Calculated properties

Compound & System & Theory & Length of the new Ge-Ge bond in the product [Å] & Length of the new Ge-H bond in the product [Å] \\
\hline
H-covered Ge(111) & reaction GeH4(g) + H* → GeH3* + H2(g) (exchange with a surface group; the molecule's Ge atom gives one of its own H atoms to the leaving group, and takes the surface's) at a surface Ge atom, 1.25 nm² cell & r2SCAN+rVV10 & 2.43 & 1.53 \\